Task: estimate the ωB97M-V//ωB97X-D3(BJ) result for the gas-phase dissociative electron attachment e⁻ + SiH2(NMe2) → SiH2⁻ + NMe2 (remark: not checked against measurements).
Answer: thermochemical onset at 0 K 1.88 eV

Task: estimate the ωB97M-V//ωB97X-D3(BJ) result for the Cl⁻ + AlClBr⁺ ion-pair channel of gas-phase AlCl₂Br under electron impact (remark: not checked against measurements).
Answer: thermochemical onset at 0 K 8.99 eV

Task: estimate the PBE0-D3(BJ)//ωB97X-D3(BJ) result for the gas-phase DI channel e⁻ + SiFBr$_2$I → 2e⁻ + SiBr$_2$I⁺ + F (remark: not checked against measurements).
Answer: thermochemical onset at 0 K 13.57 eV

Q: What does ωB97M-V//ωB97X-D3(BJ) give for the gas-phase dissociative ionization e⁻ + PMe2Ph → PMePh⁺ + CH3 + 2 e⁻ (remark: not checked against measurements)?
A: The thermochemical onset at 0 K is 10.11 eV.

Task: estimate the B2GP-PLYP-D3(BJ)//ωB97X-D3(BJ) result for the gas-phase dissociative ionization e⁻ + ZnEt2(thf) → ZnEt(thf)⁺ + C2H5 + 2 e⁻ (thf: tetrahydrofuran) (remark: not checked against measurements).
Answer: thermochemical onset at 0 K 7.63 eV

Task: estimate the r2SCAN-D4//ωB97X-D3(BJ) result for the gas-phase dissociative ionization e⁻ + ZrMe(OMe) → ZrMe⁺ + OCH3 + 2 e⁻ (remark: not checked against measurements; a ground state's spin is unsure).
Answer: thermochemical onset at 0 K 11.05 eV

Q: What does r2SCAN-D4//ωB97X-D3(BJ) give for gas-phase negative ion formation via e⁻ + SiCl(NCO) → Si(NCO)⁻ + Cl (remark: not checked against measurements)?
A: The thermochemical onset at 0 K is 3.02 eV.

Task: estimate the r2SCAN-D4//ωB97X-D3(BJ) result for the gas-phase dissociative electron attachment e⁻ + IrI4 → IrI3 + I⁻ (remark: not checked against measurements; a ground state's spin is unsure).
Answer: thermochemical onset at 0 K -0.80 eV

Q: What does PBE0-D3(BJ)//ωB97X-D3(BJ) give for the reaction RuOBr$_3$(g) + e⁻ → RuBr$_3$⁺(g) + O⁻(g) + e⁻ (remark: not checked against measurements; a ground state's spin is unsure)?
A: The thermochemical onset at 0 K is 11.78 eV.

Task: estimate the PBE0-D3(BJ)//ωB97X-D3(BJ) result for the gas-phase dissociative ionization e⁻ + AlMe(NEt2) → Al(NEt2) + CH3⁺ + 2 e⁻ (remark: not checked against measurements).
Answer: thermochemical onset at 0 K 11.73 eV

Task: estimate the PBE0-D3(BJ)//ωB97X-D3(BJ) result for the gas-phase ion-pair formation e⁻ + SiH3(iPr) → SiH2(iPr)⁺ + H⁻ + e⁻ (remark: not checked against measurements).
Answer: thermochemical onset at 0 K 10.11 eV

Q: What does CCSD(T)//ωB97X-D3(BJ) give for the gas-phase dissociative ionization e⁻ + CrO2Br → CrOBr⁺ + O + 2 e⁻ (remark: not checked against measurements; some of this molecule's thresholds have a large triples correction; spin-contaminated; a ground state's spin is unsure)?
A: The thermochemical onset at 0 K is 13.82 eV.

Q: What does PBE0-D3(BJ)//ωB97X-D3(BJ) give for the gas-phase dissociative electron attachment e⁻ + Ru(CO)3(NCMe) → Ru(CO)2(NCMe)⁻ + CO (NCMe: acetonitrile) (remark: not checked against measurements)?
A: The thermochemical onset at 0 K is 0.84 eV.

Task: estimate the ωB97M-V//ωB97X-D3(BJ) result for the gas-phase DI channel e⁻ + InF$_2$ → 2e⁻ + InF⁺ + F (remark: not checked against measurements).
Answer: thermochemical onset at 0 K 12.56 eV

Q: What does B2GP-PLYP-D3(BJ)//ωB97X-D3(BJ) give for the ionizing collision of an electron with a free GeHF$_2$ molecule producing GeF$_2$ + H⁺ + 2e (remark: not checked against measurements)?
A: The thermochemical onset at 0 K is 14.54 eV.

Q: What does r2SCAN-D4//ωB97X-D3(BJ) give for fragmentation of a free Li(O$_2$CH) molecule into Li⁺ + O$_2$CH⁻ by inelastic electron scattering (remark: not checked against measurements)?
A: The thermochemical onset at 0 K is 7.15 eV.